Simulation summary

crystal, symmetry, case, method, density of states within about 0.2 eV of the Fermi level [states/eV per atom]
(10-10)-oriented Al3CoSc2 surface, P63/mmc, d_slab = 4.5 Å, PBEsol, 1.139
Ru3Rh, Imm2, "(100) surface, 8.1 Å film", r²SCAN, 1.453